Calculated properties

Crystal & System & Functional & Remark & Specific surface energy (mean of both faces, relative to the equally strained crystal) [J/m2] & Energy above the unstrained bulk P21/c phase [meV per cation] \\
\hline
free-standing HfO2 slab (parent phase: tetragonal P42/nmc, orientation: (001), cation layers: 6) & Miller indices referred to a 3.6 × 3.6 × 5.2 Å cell, under +1.5% biaxial strain, clean surfaces & one-shot HSE06 on r2SCAN+rVV10 orbitals and geometries & not checked against measurements; it may have no barrier to the lower form; only metastable & 1.19 & 508.3 \\